A complex of an oxygen monovacancy and a gallium-for-zirconium substitution in monoclinic ZrO2 (charge -2, spin 1/2, on the O site with 3 Zr at a mean 2.09 Å, about C1 symmetry, nucleus: Zr with 7 O at 2.09 to 2.27 Å, 3.36 Å from the atom with the most spin) was studied in PBEsol on HSE06 geometries (remark: not checked against measurements), where its ⁹¹Zr nuclear quadrupole coupling constant (NQCC) equals -21.3 MHz.